First-principles data

Co2NiCu2Al5 in #8, on the lattice of Ru2NiCu2Al5 by HSE06 -> density of states within about 0.2 eV of the Fermi level 0.319 states/eV per atom
AgCu in #11, -0.75% uniaxial strain along [001] by r2SCAN -> density of states within about 0.2 eV of the Fermi level 0.301 states/eV per atom, energy relative to the unstrained cell 0.316 meV/atom, uniaxial stress, positive in tension -0.681 GPa
stannous telluride in #194, started as NiAs type by r2SCAN -> density of states within about 0.2 eV of the Fermi level 0.148 states/eV per atom, mean Fermi velocity 5.671 10⁵ m/s
Sc2Au2In3 in C2/m by LDA -> density of states within about 0.2 eV of the Fermi level 0.415 states/eV per atom